Computed values

[DFT-HSE06] tetragonal As2LaY (P4/mmm, #123): theoretical bandgap energy = 0.00 eV
[DFT-HSE06] monoclinic CsGeLuS3 (P2_1/m, #11): theoretical bandgap energy = 1.76 eV
[DFT-r2SCAN] orthorhombic CoGe4NiY2 (Amm2, #38): theoretical bandgap energy = 0.00 eV
[DFT-HSE06] Ce5Cm3N8 (R-3m): theoretical bandgap energy = 0.00 eV
[DFT-HSE06] monoclinic O6Rb3ScY2 (C2/m, #12): theoretical bandgap energy = 5.05 eV
[DFT-HSE06] triclinic CuNiO7P2 (P-1, #2): theoretical bandgap energy = 3.93 eV
[DFT-HSE06] tetragonal CO2 (carbon dioxide) (P4_2/mnm, #136): theoretical bandgap energy = 8.43 eV
[DFT-HSE06] HgGaAlSe4 (I-4): theoretical bandgap energy = 2.30 eV
[DFT-HSE06] tetragonal AsCa4ClS2 (I4/mmm, #139): theoretical bandgap energy = 2.23 eV
[DFT-HSE06] Ca5(PO4)3Cl (P63/m): theoretical bandgap energy = 7.17 eV
[DFT-r2SCAN] monoclinic In5Ti3 (P2_1/m, #11): theoretical bandgap energy = 0.00 eV
[DFT-HSE06] Tl3LaPu2S6 (C2/m): theoretical bandgap energy = 2.65 eV
[DFT-HSE06] rhombohedral Br6CsInNa2 (R3, #146): theoretical bandgap energy = 3.76 eV
[DFT-HSE06] tetragonal CuZrF6 (copper(II) hexafluorozirconate) (I4/mmm, #139): theoretical bandgap energy = 4.42 eV
[r²SCAN+rVV10] orthorhombic Ba2Bi3Ga (Pmm2, #25): theoretical bandgap energy = 0.00 eV
[DFT-HSE06] 2H-CuScO2 (P63/mmc): theoretical bandgap energy = 3.67 eV [lab value: CuScO2 (phase not stated): optical gap 3.3 eV]
[DFT-r2SCAN] trigonal K2IrF6 (potassium hexafluoroiridate(IV)) (P-3m1, #164): theoretical bandgap energy = 0.55 eV
[r²SCAN+rVV10] monoclinic Pu2Rb3Se6Y (C2/m, #12): theoretical bandgap energy = 0.89 eV
[r²SCAN+rVV10] Tl3LaNp2S6 (C2/m): theoretical bandgap energy = 1.36 eV
[DFT-HSE06] monoclinic AgCrF4 (P2_1/c, #14): theoretical bandgap energy = 3.50 eV
[DFT-HSE06] NaZr2V3O12 (R-3c): theoretical bandgap energy = 4.42 eV
[r²SCAN+rVV10] monoclinic Pt2S6Ti (C2/m, #12): theoretical bandgap energy = 0.73 eV
[DFT-r2SCAN] orthorhombic BaGa2Mg (Pnma, #62): theoretical bandgap energy = 0.00 eV
[DFT-r2SCAN] Zr3Pd (Cmcm): theoretical bandgap energy = 0.00 eV